## Au2S4Sr (I41/a)
r2SCAN meta-GGA results
ε∞: 8.69
ionic permittivity: 2.32
real part of the refractive index: 2.95
optical anisotropy Δn: 0.653
reflectance in the transparent region below the gap: 0.243
electronic polarizability volume: 27.3 Å³ per formula unit